Crystal; System; Functional; Remark; Result
bare Cu(111); one impact of a neutral 25 eV O atom, incident along the normal, on a line that passes 0.71 Å from Cu at the top and 1.90 Å from Cu at the top, slab at 0 K, depths below the host's highest atom, negative above it; r²SCAN molecular dynamics; "the total energy wasn't well conserved; one trajectory, not a mean"; "PE gain (t = 20.6 fs) 3.06 eV; PE gain (t = 26 fs) 0.25 eV; PE gain (t = 30.9 fs) -0.74 eV; PE gain (t = 36 fs) 2.42 eV; PE gain (t = 46.4 fs) 5.41 eV; PE gain (t = 51.9 fs) 7.00 eV"
bare Mo(110) surface; one impact of a neutral 50 eV Ar atom, incidence: normal, aim offset: 0.1 Å from the highest Mo, impact parameters: 0.10 Å (Mo, top) and 1.47 Å (Mo, 2.1 Å below top), slab: 0 K, depth origin: highest host atom (negative = above); r²SCAN molecular dynamics; one trajectory, not a mean; "PE gain (t = 0.8 fs) -0.03 eV; PE gain (t = 5 fs) -0.03 eV; PE gain (t = 9.2 fs) 0.09 eV; PE gain (t = 13.4 fs) 1.21 eV; PE gain (t = 17.8 fs) 13.94 eV; PE gain (t = 21.9 fs) 36.21 eV"